DFT results

Task: estimate the HSE06 on r2SCAN+rVV10 geometries result for a free-standing (001) slab of tetragonal (P42/nmc) HfO2 with 6 cation layers (indexed on a 3.6 × 3.6 × 5.2 Å cell, at -1.5% biaxial strain, bare) (remark: not checked against measurements; it may have no barrier to the lower form; only metastable).
Answer: surface energy (mean of both faces, relative to the equally strained crystal) 1.29 J/m2, energy relative to the bulk monoclinic (P21/c) phase without strain 517.1 meV per cation and magnitude of the difference between its faces' vacuum levels 0.00 eV

Q: What does r2SCAN give for a Li_i-Cu_Zn pair in OZn (charge 0, Cs symmetry, local vibrational mode: the highest of 7, mostly of atoms other than the defect's Li) (remark: its lab check passed, but had no case like this)?
A: The isotope shift of the harmonic wavenumber (¹⁸O in place of ¹⁶O at a nearby O) is -17.7 cm-1.

Q: What does r2SCAN+rVV10 give for a gain peak (mostly the C-H stretch of CH bonded to two C and Ru) in the infrared difference spectrum (after less before, reacting groups only, field normal to the surface, 20 cm-1 line width) of the step Cu(acac)2 → Cu(acac)* + acac* on bare Ru(0001) (1.0 nm² cell) (remark: not checked against measurements; the product may have lower forms)?
A: The infrared intensity gained (per cell, as that of one line of the same height) is 2.5 km/mol.

Task: estimate the r2SCAN result for Au diffusion by exchange with a vacancy in B2Nb (P6/mmm) (on Nb's site, paired with a vacancy of Nb) (remark: not checked against measurements; the ideal crystal is unstable in this method; activation energies built on it missed their lab check).
Answer: migration barrier (within the (001) plane) 5.61 eV, upper bound on the migration barrier (in all three dimensions) 7.96 eV and top of the highest hop in which the guest moves (above the lowest guest-vacancy pair) 5.61 eV

Q: What does r2SCAN give for C on O's site next to Mg on Zr's site in monoclinic ZrO2 (P21/c) (in its lowest form at each charge) (remark: not checked against measurements)?
A: The relaxation volume (charge +2, Fermi level at the valence band top) is -0.1 Å³, the relaxation volume (charge +2, Fermi level at the conduction band bottom) is 0.1 Å³, the slope of the formation energy with tensile biaxial strain in the (001) plane (charge +2, Fermi level at the valence band top) is -9 meV/% and the slope of the formation energy with tensile strain under uniaxial stress along [100] (charge +2, Fermi level at the valence band top) is 6 meV/%.

Q: What does HSE06 give for an O vacancy near the interface of SiO2 on Si0.5Ge0.5(001) strained to Si (2.0 Å into the amorphous SiO2 from interface 1, total charge 0, reaction: Si-Si + HF → Si-F + H-Si) (remark: one path at one site in one model; an end point may not be fully relaxed; the path dips below its end; the products have a lower arrangement; not checked against measurements)?
A: The energy of the final state relative to the neutral site alone and HF in the gas is -0.54 eV.

Task: estimate the r2SCAN+rVV10//rev-vdW-DF2 result for the reaction CCHCHCHCC* + O* → CCCHCHCC* + OH* on Rh(100) (remark: not checked against measurements).
Answer: reaction energy (each species adsorbed separately) -0.32 eV

Task: estimate the rev-vdW-DF2 result for the reaction Ir(C2H4)2Cp(g) + 9/8 NH3(g) → Ir(s) + 7/8 CpH(g) + 7/4 C2H4(g) + 9/8 HCN(g) + 3/2 H2(g) (remark: this method missed its lab check, putting depositions too far uphill).
Answer: electronic reaction energy 2.19 eV, reaction free energy with each gas at 1 bar (200 °C) -0.50 eV, reaction free energy with each gas at 1 bar (300 °C) -0.96 eV and reaction free energy with each gas at 1 bar (400 °C) -1.42 eV